{"formula": "Mg3V2O8", "sg": "Cmce", "case": "Bi substituting for Mg (site 2 of 2), 1 in 6", "xc": "r2SCAN", "substitution energy [eV]": 6.00}
{"formula": "Fr2Pd3Te4", "sg": "Fmmm", "case": "Ba-on-Fr substitution (Ba_{Fr}), substituted fraction x = 1/8", "xc": "HSE06", "remark": "doubtful: it includes the strain energy of another functional's geometry", "substitution energy [eV]": -0.22}
{"formula": "wolframite InTaO4", "sg": "P2/c", "case": "Re-on-Ta substitution (Re_{Ta}), substituted fraction x = 1/4", "xc": "TPSS", "remark": "doubtful: it includes the strain energy of another functional's geometry", "substitution energy [eV]": 5.93}
{"formula": "RhCo8S8", "sg": "I4/mmm", "case": "P-on-S substitution (P_{S}) (5-fold site), substituted fraction x = 1/16", "xc": "r2SCAN", "substitution energy [eV]": 0.09}
{"formula": "La2VIr4Si3", "sg": "P-4m2", "case": "Ge-on-Si substitution (Ge_{Si}) (5-fold site), substituted fraction x = 1/9", "xc": "vdW-DF2", "remark": "doubtful: it includes the strain energy of another functional's geometry", "substitution energy [eV]": 0.76}
{"formula": "fluorite-type AuAl2", "case": "Sn-on-Au substitution (Sn_{Au}), substituted fraction x = 1/16", "xc": "r²SCAN+rVV10", "remark": "doubtful", "substitution energy [eV]": 1.64}
{"formula": "orthorhombic CuGeO3", "case": "Zn-on-Cu substitution (Zn_{Cu}), substituted fraction x = 1/6", "xc": "N12", "remark": "not the ground state; doubtful: it includes the strain energy of another functional's geometry", "substitution energy [eV]": -1.89}
{"formula": "GeSi11", "sg": "R3", "case": "Sn-on-Ge substitution (Sn_{Ge}), substituted fraction x = 1/4", "xc": "PBEsol", "substitution energy [eV]": 0.48}
{"formula": "YNi3Cu2", "sg": "P6/mmm", "case": "Co-on-Ni substitution (Co_{Ni}), substituted fraction x = 1/18", "xc": "PET-OMat-S (machine-learned potential)", "substitution energy [eV]": 0.50}
{"formula": "La2Sc2Bi2P", "sg": "I4/mmm", "case": "As-on-Bi substitution (As_{Bi}), substituted fraction x = 1/10", "xc": "PBEsol", "substitution energy [eV]": -0.19}
{"formula": "orthorhombic V2O5", "sg": "Pmmn", "case": "Sc-on-vanadium substitution (Sc_{V}), substituted fraction x = 1/8", "xc": "r2SCAN", "remark": "doubtful", "substitution energy [eV]": 1.43}
{"formula": "Sr3HfGe2O9", "sg": "P-3m1", "case": "S-on-O substitution (S_{O}) (next to 1 Ge and 1 Hf), substituted fraction x = 1/27", "xc": "r2SCAN", "substitution energy [eV]": 4.56}